We ran LAK on r²SCAN geometries on an H atom (neighbours Ga at 1.72 Å (which has 3 O), In at 1.91 Å (4 O); nearest O at 2.51 and 2.55 Å; H at 2.27 Å) at an O vacancy holding two H (charge 0; as two H on metals; the missing O was bonded to 2 In, 1 Ga and 1 Zn; nearest metals Ga at 1.7 Å, Zn at 2.0 Å, In at 2.2 Å, In at 2.6 Å and Zn at 3.3 Å) in a-InGaZnO4 (cooling rate 3 K/ps) (remark: such values missed their lab check, which had only other elements; a learned potential made the glass) and found that its quadrupole coupling C_Q of ²H is 0.053 MHz and its field-gradient asymmetry η is 0.52.
When atomic N adsorbed on α-cristobalite SiO2(101) with 4.9 Si-CH3 per nm² (coverage 0.61 per nm², reacted: CH3N (with CH3 from the surface, on Si)) is calculated with HSE06-D3//r²SCAN+rVV10 (remark: not checked against measurements; other products may be lower), the reactive adsorption energy from the gas (negative if exothermic) is -3.75 eV.
We ran transition-state theory on HSE06-D3(BJ)//r²SCAN+rVV10 on the reaction SiH4(g) → SiH3* + H* (dissociative adsorption) at the two atoms of one dimer (bare Si and bare Si) on clean Si(001)-2×1 (4-dimer supercell) (slab model with a 1.18 nm² lateral cell) (remark: r2SCAN+rVV10 missed its lab check on barriers) and found that its log10 of the rate constant of crossing the barrier in s⁻¹ (from the adsorbed state, 800 °C) is 10.8 and its log10 of the rate constant of crossing the barrier in s⁻¹ (from the adsorbed state, 1000 °C) is 11.0.
When an O atom (bonded to 1 Ga and 3 Zn; to 1 Ga and 2 Zn without the defect; 3.36 Å from the defect) at interstitial H (charge -1; as a hydroxyl; nearest metals Ga at 2.3 Å, Zn at 2.3 Å, Zn at 2.4 Å, Zn at 2.6 Å and Zn at 2.7 Å) in amorphous Ga-Zn-O with Ga:Zn = 1:2 is calculated with LAK on r²SCAN geometries (remark: such values missed their lab check; a learned potential made the glass; metals trap two of the electrons, and in HSE06 such forms are almost never as stable as charge +1; includes a lasting rearrangement of the glass), the quadrupole coupling C_Q of ¹⁷O is -4.53 MHz.
When the reaction [S]* + MoO2Cl2 → Cl* + [S]MoO2Cl* at a full inhibitor layer of hexanethiol (bound by HexSH → C6H13* + S* + ½ H2; 2.6 per nm²) on bare Mo(110) (1.54 nm² cell, gas at 10 Pa) is calculated with transition-state theory on optB88-vdW//r²SCAN+rVV10 (remark: not checked against measurements; from a constrained structure, not a true saddle; the product can fall back, so it assumes a further step that takes 1 s; with estimated vibrations), the log10 of the net rate per site in s⁻¹, ignoring competing reactions (250 °C) is -2.6, the log10 of the net rate per site in s⁻¹, ignoring competing reactions (400 °C) is -2.0 and the log10 of the net rate per site in s⁻¹, ignoring competing reactions (550 °C) is -2.5.
When Y on the Zr site in polar orthorhombic zirconium(IV) oxide is calculated with DD-RSH-CAM (remark: this method missed its lab check), the highest stable charge is 1 e and the lowest stable charge is -1 e.
We ran PBEsol on HSE06 geometries on O on the N site paired with a missing N atom in β-trisilicon tetranitride (charge -1, spin 1/2, on the N site with 3 Si at a mean 1.73 Å and the N site with 3 Si at a mean 1.74 Å, about Cs symmetry, nucleus: N with 3 Si at 1.68 to 1.73 Å, 3.23 Å from the atom with the most spin, mean of 2 alike) and found that its isotropic ¹⁴N hyperfine coupling a is 1.93 MHz, its axial ¹⁴N hyperfine coupling b (A∥ = a + 2b) is 0.24 MHz, its quadrupole coupling eQVzz/h of ¹⁴N is -1.68 MHz and its net spin on the atom (in its Voronoi cell) is 0.005 electrons.
We ran ωB97M-V//ωB97X-D3(BJ) on the gas-phase dissociative ionization e⁻ + isoprene → CH2CHC(CH2)2 + H⁺ + 2 e⁻ (parent molecule: 2-methyl-1,3-butadiene) and found that its thermochemical threshold energy at 0 K is 17.27 eV.
When the etch step *Al + *OH + HF(g) + HF(g) → *Al-F + HF(g) + H2O(g) (HF turning OH into H2O, with a second HF as the proton's relay) on amorphous Al2O3 surface bearing 7.2 OH per square nanometre (periodic surface cell, 1.11 nm² in area) is calculated with r²SCAN+rVV10 (remark: one patch of a glass that a learned potential made; the surface is metastable, as it has a lower form), the Bader charge of the reacting Al atom at the transition state is 2.60 e and the Bader charge of the reacting O atom at the transition state is -1.38 e.
We ran r²SCAN+rVV10 on orthorhombic Pca2₁ HfO2 (stress-free, uniform polarization reversal with the polar and spacer layers swapping roles) and found that its mean travel of the anions relative to the cations is 0.572 Å and its effective charge of an anion over its travel is -1.95 e.
We ran r²SCAN+rVV10//rev-vdW-DF2 on the loss of one H atom from adsorbed CH3NH2 to the Ru(10-11) surface, leaving CH3NH* and H* (remark: not checked against measurements) and found that its reaction energy (each species adsorbed separately) is -0.55 eV.
When an Al atom (bonded to 1 H at 1.71 Å and 5 O at 1.82 to 1.92 Å; bonded to the added H; 0.1 Å into the amorphous Al2O3 from the interface) at interstitial H (charge -1; 0.3 Å into the amorphous ZrO2 from the interface) in a stack of ZrO2 on Al2O3 (both amorphous) is calculated with PBEsol ΔSCF on HSE06 geometries (remark: atoms' shifts narrowly missed their lab check; one small model of the interface; the frozen core made Al's shifts 12% off in test molecules), the core-level Al 2p binding-energy shift (relative to the same atom without the defect) is -0.59 eV, the initial-state part of the Al 2p shift (relative to the same atom without the defect) is -0.46 eV and the final-state (screening) part of the Al 2p shift (relative to the same atom without the defect) is -0.13 eV.
We ran DD-RSH-CAM on Ca on the In site in zinc-blende indium monophosphide [F-43m] (remark: may be too deep; this method missed its lab check) and found that its transition level above valence band (0/-1) is 0.23 eV and its transition level below conduction band (0/-1) is 1.23 eV.
When the Σ19 [1-10](331) symmetric tilt boundary in face-centred cubic Au is calculated with RPBE (remark: not checked against measurements), the work of separation is 0.96 J/m².
We ran PBEsol on rutile TiO2 with 1 Al_Ti and 1 H_i per 8-f.u. cell ((101) film with in-plane lattice fixed to IrO2, most favorable arrangement found, P1 symmetry, in the ideal rutile frame, one domain, fixed-cell response at 0 K) (remark: the same calculation in r2SCAN+rVV10 missed its lab check; for one orientation of the dopants; the cell is polar, so this may be a frozen ferroelectric's response; undoped rutile TiO2 comes out much too soft) and found that its permittivity between fields of ±1 MV/cm (normal to the film) is 156, its polarization induced by 1 MV/cm (normal to the film, in the stiffer sense) is 11.85 μC/cm² and its energy density stored at 1 MV/cm (normal to the film, in the stiffer sense) is 5.47 J/cm³.
When gaseous In(MeCp)Me (name: methyl(methylcyclopentadienyl)indium) is calculated with B2GP-PLYP-D3(BJ)//ωB97X-D3(BJ) (remark: not checked against measurements), the vertical ionization energy is 6.39 eV, the adiabatic ionization energy is 5.73 eV, the vertical electron affinity is 1.00 eV, the adiabatic electron affinity (the anion is rearranged) is 1.78 eV and the anion vertical detachment energy (the anion is rearranged) is 2.39 eV.